Computed values

formula & symmetry & functional & splitting of the top two valence bands [eV] \\
\hline
Rb$_{2}$NiAs$_{2}$ & Cmcm, orthorhombic & r²SCAN+rVV10 & 0.52 \\
Cs$_{2}$Ti$_{2}$S$_{9}$ & R3, rhombohedral & r²SCAN+rVV10 & 0.09 \\